According to r2SCAN+rVV10, a free-standing (110) film of 6 cation layers cut from tetragonal (P42/nmc) HfO2 (indexed on a 3.6 × 3.6 × 5.2 Å cell, with 2 NH3 taken up on each face per 26 Å² cell) (remark: not checked against measurements; the film left that phase as it relaxed, and what it became depends on the search; the phase may yet survive in DFT; the bare film was held to its symmetry) has an energy change from the bare film (per NH3 taken up, negative if favorable) of -1.549 eV.